SevenNet-0 (machine-learned potential) run on orthorhombic bismuth orthotantalate (Pmn21) finished: E_f = -2.09 eV/atom
PET-MAD-S 1.6+D3(BJ) (machine-learned potential) run on trigonal InGaSSe (P3m1) finished: E_f = -0.70 eV/atom
optB88-vdW run on trigonal In2GaSe4 (P3m1), 2D slab, 1L nanosheet finished: E_f = -0.48 eV/atom
DFT (PBE) run on GaAl4P5 (I-4) finished: E_f = -0.59 eV/atom